First-principles data

[DFT-r2SCAN] orthorhombic Si2N2O(1 0 0) surface (Cmc21), sinoite structure, axes c < b < a, 17.8 Å slab, a cut that shares one atomic plane's atoms between the two sides, with O outermost on both sides, reconstructed in a cell of 7.33 × 7.33 Å at 97° (remark: may depend on the slab's thickness; the clean faces are a reconstruction, which may need heat to form; the slab may have begun to change phase, so it may depend on the thickness; may be a surface state): energy to raise an electron from the highest filled state to the vacuum level = 6.94 eV
[DFT-r2SCAN] rhombohedral LiNbO3 (lithium niobium oxide) (R3c), (10-10) face, LiNbO3-type structure, 13.3 Å slab, relaxed in the 1×1 cell, cut between atomic planes 1.13 Å apart, with O outermost on both sides (remark: a lower magnetic state may have been missed; a lower structure may be missing; may depend on the slab's thickness; may be a surface state): lowest of the 2 distinct vacuum-referenced ionization energies = 7.53 eV, depth of the highest occupied level below the vacuum level, larger of 2 distinct values = 8.15 eV